| crystal | space group | theory | calculated smallest valence-to-conduction band gap at the same k-point [eV] |
|---|---|---|---|
| TiGe$_2$O$_6$ | C222, No. 21 | PBEsol | 4.168 |